- tetragonal GaAlSb2 (P-4m2, no. 115), Cl at the Sb position (Cl(Sb)), an ordered alloy: r2SCAN+rVV10 net atomic charge of Cl from Bader analysis, defect charge state +2 -0.90 e, net atomic charge of Cl from Bader analysis, defect charge state 0 -0.95 e, net atomic charge of Cl from Bader analysis, defect charge state -1 -0.96 e